Task: estimate the r2SCAN result for a neutral Sn interstitial in GeSi6C6Sn (space group Cm) (28-atom cell).
Answer: density of states within about 0.4 eV of the Fermi level 0.144 states/eV per atom

Q: What does r2SCAN give for a Ta$_2$Ru$_3$IrAl$_2$(110) slab (space group P4mm, No. 99) (8.7 Å film)?
A: The work function is 4.7 eV.

Task: estimate the PET-OMat-S (machine-learned potential) result for a NbSn(001) slab (space group Cmcm, No. 63) (17.7 Å film).
Answer: surface energy 1.6 J/m²

Q: What does BEEF-vdW give for a Li dopant on a Mn site (LiMn) (next to 4 Co and 4 Mn) in Mn$_2$CoAl (space group F$\bar{4}$3m, No. 216) (1 in 16)?
A: The net spin moment of the cell is 56.07 μB and the largest spin moment on one atom is 3.303 μB.

Q: What does MS1 give for a Mo dopant on a vanadium site (Mo$_{V}$) (site 2 of 2) in V$_2$Ir$_3$Pt$_3$ (space group P$\bar{6}$m2, No. 187) (1 in 6)?
A: The density of states within about 0.4 eV of the Fermi level is 0.846 states/eV per atom.

Task: estimate the r2SCAN result for a TaAl(110) slab (space group I4$_1$/amd, No. 141) (11.1 Å film).
Answer: work function 4.1 eV

Task: estimate the r2SCAN+SOC result for a Ca$_4$AuSnN$_2$(010) slab (space group Amm2, No. 38) (8.7 Å film).
Answer: work function 3.0 eV

Q: What does BEEF-vdW give for a Cd dopant on a Sn site (CdSn) in pyrochlore La$_2$Sn$_2$O$_7$ (1 in 8)?
A: The net spin moment of the cell is 1.998 μB and the largest spin moment on one atom is 0.212 μB.

Task: estimate the HSE06+D3 result for In2Ga4SeS5 (space group Cm).
Answer: theoretical band gap 2.0 eV

Task: estimate the r2SCAN result for a neutral missing C atom (VC) in Hf$_2$GaC (space group R$\bar{3}$m, No. 166) (28-atom cell).
Answer: density of states within about 0.4 eV of the Fermi level 0.341 states/eV per atom

Task: estimate the r2SCAN result for the (100) surface of LaIrPdGa2 (space group P4/nmm) (4.3 Å film).
Answer: mean distance to the nearest neighbour 2.583 Å, distance between the film's outermost nuclei 3.048 Å and shortest distance between two atoms 2.491 Å

Task: estimate the PBEsol+DMFT result for neutral antisite Se on the Bi sublattice (SeBi) in NiBiSe (space group P2$_1$3, No. 198) (24-atom cell).
Answer: largest lasting moment of a d shell in the paramagnet 0.252 μB and largest instantaneous moment of a d shell 1.036 μB

Q: What does HSE06 give for a Hf dopant on an In site (HfIn) in Mg$_2$CuInSe$_4$ (space group Cm, No. 8) (1 in 6)?
A: The theoretical widest gap near the Fermi level is 1.128 eV and the theoretical gap between filled and empty levels is 0.000 eV.

Task: estimate the PBEsol result for a Zr$_2$Ti$_2$C$_3$(010) slab (space group C2/m, No. 12) (6.5 Å film).
Answer: work function 3.2 eV

Task: estimate the PBEsol result for Zn$_2$In$_2$O$_5$ (space group R3m, No. 160).
Answer: mean electron mass 0.14 electron masses

Task: estimate the r2SCAN result for La$_3$Ag$_3$Ga$_6$AlIn$_2$ (space group F222, No. 22).
Answer: volume 21 Å³ per atom

Task: estimate the PBEsol result for TaRuCu2 (space group I4/mmm).
Answer: bulk modulus 227 GPa

Q: What does PBEsol give for a NbO(110) slab (space group Pm$\bar{3}$m, No. 221) (6.9 Å film)?
A: The density of states within about 0.2 eV of the Fermi level is 0.765 states/eV per atom.

Q: What does LDA give for Te substituting for I in H4NI (space group P4/nmm) (1 in 8) (remark: doubtful)?
A: The net spin moment of the cell is 0.333 μB and the largest spin moment on one atom is 0.229 μB.

Q: What does PBEsol give for SrNi$_2$F$_6$ (space group P$\bar{3}$1m, No. 162)?
A: The elastic constant C44 is 38.67 GPa, the largest spin moment on one atom is 1.675 μB, the Poisson's ratio (Hill average) is 0.344, the longitudinal speed of sound in a polycrystal is 5.140 km/s, the transverse speed of sound in a polycrystal is 2.508 km/s and the elastic Debye temperature is 350.9 K.

Task: estimate the r2SCAN result for a neutral missing B atom (VB) in Co$_9$B$_2$Ge$_4$ (space group I$\bar{4}$2m, No. 121) (30-atom cell).
Answer: mean outward shift of the defect site's first shell of neighbours -0.008 Å and largest shift of a host atom 0.083 Å

Task: estimate the r2SCAN result for a Nb$_3$MoRu$_2$(010) slab (space group Cmmm, No. 65) (13.4 Å film).
Answer: theoretical band gap 0.0 eV

Task: estimate the r2SCAN result for an ordered Ga$_{0.4}$Al$_{0.6}$Sb(100) slab (space group I$\bar{4}$m2, No. 119) (8.7 Å film).
Answer: surface energy 0.6 J/m²

Q: What does LDA give for Rb$_2$TeBr$_4$I$_2$ (space group I4/m, No. 87)?
A: The energy of formation is -1.5 eV per atom.

Q: What does r2SCAN give for Pd substituting for Sn in NiAs-type SnCu (space group P63/mmc) (25% Pd)?
A: The lattice constant a is 4.094 Å, the lattice constant c is 4.880 Å, the mean distance from the doped site to its 6 nearest neighbours is 2.640 Å and the change in volume per atom is -4.738 %.

Q: What does r2SCAN give for a neutral missing Cu atom (VCu) in MgSc$_4$Ir$_2$Cu (space group R$\bar{3}$m, No. 166) (32-atom cell, from the pure elements)?
A: The defect formation energy is 0.5 eV.

Q: What does PBEsol give for a neutral missing As atom (VAs) in Ga$_4$NP$_2$As (space group P$\bar{4}$m2, No. 115) (32-atom cell, from the pure elements)?
A: The defect formation energy is 2.5 eV.

Task: estimate the WC result for a (110) film of BaSrIn (about 14 Å thick).
Answer: work function 1.7 eV

Q: What does r2SCAN0 give for Co$_3$RhAs$_4$P$_4$ (space group P1, No. 1)?
A: The onset of strong absorption (10 per μm) is 2.532 eV, the reflectance at 589 nm is 40.90 %, the refractive index at 589 nm is 4.548, the extinction coefficient at 589 nm is 0.002, the refractive index at 193 nm is 2.149 and the extinction coefficient at 193 nm is 3.209.

Q: What does PBEsol give for a Sb dopant on a Se site (SbSe) in CdZn$_5$SeTe$_5$ (space group P3m1, No. 156) (1 in 4) (remark: doubtful: the moment doesn't fit the electron count, so bands are partly filled on this k-mesh)?
A: The net spin moment of the cell is 0.556 μB and the largest spin moment on one atom is 0.109 μB.

Q: What does PBEsol give for a (11-20) film of PdAuSnSb (about 8 Å thick, with In for the outermost Sn)?
A: The density of states within about 0.2 eV of the Fermi level is 0.494 states/eV per atom.

Task: estimate the r2SCAN+D3(BJ) result for vanadium-site Sc in WVS4 (space group P-3m1) (on 1 of 6 sublattice sites).
Answer: lattice constant a 3.200 Å, lattice constant c 24.33 Å, mean distance from the doped site to its 6 nearest neighbours 2.509 Å and change in volume per atom 1.574 %